Calculations on a (001) thin film of yttrium sesquioxide (roughly 13 Å in thickness, outermost Y sites occupied by Sc) with HISS yield a computed lowest direct bandgap of 5.674 eV.
With r²SCAN+rVV10, we obtain for a neutral W vacancy (site 1 of 2) in W2MoVSe8 (Pmm2) (24-atom cell) (remark: doubtful: a missing or small moment may come from starting with too little spin, or none) an average DOS within approximately ±0.4 eV of the Fermi level of 0.609 states/eV per atom.